Simulation summary

K4PdSe4S (space group Pmm2, orthorhombic); r²SCAN+rVV10; average volume per atom 27 Å^3/atom
YTiIr (space group P4/nmm); DFT (PBE); E_form -0.7 eV per atom
Bi2PdO4 (space group P4mm, tetragonal); r²SCAN+rVV10; mass density 8.90 g/cm3; energy relative to competing phases 179 meV per atom; E_coh per atom 3.93 eV per atom; vs measured: Bi2PdO4 (tetragonal, Bi2CuO4 type, P4/ncc): density = 8.9 g/cm³ (X-ray density, X-ray diffraction)
CaCu4P2 (space group P42/mnm, tetragonal); r²SCAN+rVV10; E_form -0.5 eV per atom